| formula | symmetry | case | method | remark | result |
|---|---|---|---|---|---|
| cubic Y2O3 | Ia-3 | Pd migration by the interstitial mechanism, path: the lowest for long-range travel, charge 0 | GGA-PBEsol | not checked against measurements | migration energy 0.58 eV |
| bulk SnF4 | I4/mmm | etch reaction SnF4(s) + 2 H(Me2amd)(g) → SnF2(Me2amd)2(g) + 2 HF(g) (Me2amd = N,N'-dimethylacetamidinate) | r²SCAN+rVV10 | - | overall reaction energy per atom removed 1.38 eV |
| amorphous InZnO_x (In/Zn = 1/2) | - | In atom (bonded to 6 O at 2.10 to 2.28 Å), defect-free quenched configuration #5 | LAK on r²SCAN geometries | such values missed their lab check, which had only other elements; a learned potential made the glass; the sign means little, as η is near 1 | ¹¹⁵In nuclear quadrupole coupling constant (C_Q) 110 MHz |
| hydrogenated amorphous silicon carbide (a-SiC:H, 42 at.% H, Si40C44H60 cell) | - | reaction Si-C + CH3OH → Si-OCH3 + H-C of one molecule with one Si-C bond, at one 1.88 Å bond picked as typical, with the attacked Si bonded to 3 C and 1 Si, and the leaving C to 2 H and 2 Si at angles of 101°, 113° and 116° to the bond | rev-vdW-DF2 on r²SCAN+rVV10 geometries | barely checked against measurements; the glass is a bond-switching model; probably about 0.2 eV too low, to judge by coupled cluster on molecules | saddle-point energy (isolated molecule + pristine glass taken as zero) 2.91 eV; ETS − E(lowest state of the molecule beside the bond) 2.83 eV |
| elemental silicon-I | - | (Zn_Si + Bi_Si) complex, charge 0, spin 1/2, about Cs symmetry, nucleus: Si with 3 Si at 2.33 to 2.35 Å and 1 Bi at 2.63 Å, 6.25 Å from the atom with the most spin | r²SCAN on HSE06 geometries | probably depends on the cell's size | spin density integrated over the atom's Voronoi cell 0.024 electrons |
| unsupported (110) slab of rutile TiO2 (space group P42/mnm) containing 6 cation layers | - | 2×1, bare, 2 Ga for Ti and 1 O vacancy per cell (38 Å²), dopants in the cation layer just beneath the outermost one | r²SCAN+rVV10 | not checked against measurements; the k-mesh can miss a band edge | ionisation energy at the face closer to the dopants 8.05 eV; E_vac − E_VBM at the far surface 7.65 eV; E_vac − E_CBM at the surface near the dopants 5.71 eV; electron affinity χ on the far side of the film 5.30 eV; calculated bandgap energy (counting any surface states) 2.35 eV |
| beta-trisilicon tetranitride | - | point defect Zn_i, neutral, defect concentration 1 × 10²⁰ cm⁻³ | PBEsol (partly with r²SCAN force constants) + T-matrix and Boltzmann transport | the same calculation in r2SCAN missed its lab check; this method makes the pure crystal's conductivity far too high; rough, as an atom is too loosely held to be harmonic | in-plane (⊥ c) lattice thermal conductivity at 300 K 66.8 W/m-K; κph(300 K) along c 151 W/m-K |
| gaseous GeH2Ph | - | name: dihydrido(phenyl)germanium | binary-encounter-Bethe (BEB) theory on G0W0 levels//ωB97X-D3(BJ) | this method missed its lab check | peak electron-impact total ionization cross section (TICS) 18.7 Å² |
| sphalerite (zinc monosulfide) | - | point defect Ti_Zn, each chemical potential set to the energy per atom of the pure element | r²SCAN with HSE06 band edges | not checked against measurements | defect formation energy at mid-gap -0.26 eV; favoured charge state with the Fermi energy at the middle of the band gap 1 e |
| Rh(CH2CHCH2)(CO)2* → Rh(CH2CHCH)(CO)2* + H* on Rh(111) precovered with 7.9 CO/nm² | - | surface cell area 1.01 nm² | harmonic transition-state theory on RPBE//rev-vdW-DF2 | the barrier may be too high, as the path starts above the reactants' lowest state; the layer rearranges into a higher form than its reference, and a lower one may exist; may be too fast, as any rise to the separated fragments isn't counted; the reactant is unbound in this method, so this means little | base-10 logarithm of the forward reaction rate constant in s⁻¹ at 200 °C -0.6; base-10 logarithm of the forward reaction rate constant in s⁻¹ at 300 °C 1.8; base-10 logarithm of the forward reaction rate constant in s⁻¹ at 400 °C 3.6 |
| vacancy-compensated La-doped Pca2₁ Hf0.75Zr0.25O2, La on 6.25% of cation sites and vacancies on 1.56% of O sites | - | no applied stress, Hf23Zr7La2O63 quasirandom supercell (one configuration), homogeneous reversal via polar-spacer layer interchange | HSE06 on r²SCAN+rVV10 geometries | - | calculated bandgap energy (at the transition state) 5.42 eV |
| an O vacancy with added N near the interface of amorphous ZrO2 on amorphous Al2O3 | - | 0.1 Å into the amorphous Al2O3 from interface 1 | HSE | one site in one model; a metastable level; this method missed its lab check | Fermi level above the amorphous ZrO2 VBM at which charge states +2 and +1 have equal formation energy 1.95 eV; Fermi level above the amorphous ZrO2 VBM at which charge states +1 and 0 have equal formation energy 1.93 eV |
| Q³ α-cristobalite SiO2(101) surface (4.9 SiOH nm⁻²) | - | band of the antisymmetric deformation of CH3 bonded to Si (6 modes per cell) at the reacting site before the step O-SiMe3* + MoO2Cl2 → O-MoO2Cl* + SiMe3Cl (earlier: SiMe3(NMe2) binds at O-H and loses NMe2 as HNMe2), cell area 1.6 nm² | GGA-PBEsol | such values missed their lab check in r2SCAN+rVV10 | harmonic vibrational frequency (intensity-weighted average) 1388 cm^-1 |
| gaseous VO(OEt)3 | - | name: triethoxooxovanadium | ωB97M-V//ωB97X-D3(BJ) | - | O 2p character of the vertically ionized orbital 79 %; C 2p character of the vertically ionized orbital 13 %; H 1s character of the vertically ionized orbital 6 %; RMS radius of the orbital vacated by vertical ionization 2.3 Å |
| N vacancy near the interface of a Si3N4 layer on the polar faces of Al0.25Ga0.75N | - | 3.4 Å into the amorphous Si3N4 from interface 1, the metal face, (0001), of Al0.25Ga0.75N against Si3N4, total charge +1, reaction: the N vacancy + H2 → 2 H on its cations | r²SCAN + harmonic transition-state theory | one path at one site in one model; only H's modes are counted; no tunnelling; not checked against measurements | kH/kD for the forward reaction at 125 °C 1.8; kH/kD for the forward reaction at 400 °C 1.9; KIE (kH/kD) of the reverse reaction at 125 °C 1.8; KIE (kH/kD) of the reverse reaction at 400 °C 1.5 |
| wurtzite Zn0.67Mg0.33O with 16.7% Sr on the cation sublattice | - | zero stress, one Zn24Mg16Sr8O48 special quasirandom structure (SQS) | HSE | not checked against measurements | thickness-mode electromechanical coupling coefficient kt² 15.5 % |